When monoclinic Y2O3 is calculated with DFT-HSE06, the calculated minimum direct band gap is 5.84 eV, the mass density is 5.49 g/cm³ and the E_compound − E_competing phases is 48 meV/atom. Experiment gives Y2O3 (C2/m) a density of 5.43 g/cm³ (monoclinic). Experiment gives Y2O3 (Ia-3) a band gap of 5.6 eV (approximate value).